We ran HSE06 on Au_Hf in monoclinic HfO₂ (μ_tot(q = +2) = 1 μB, μ_tot(q = +1) = 0 μB) (remark: such energies were too low in their lab check) and found that its classical (Franck-Condon) emission energy for radiative electron capture at charge +2 is 4.28 eV.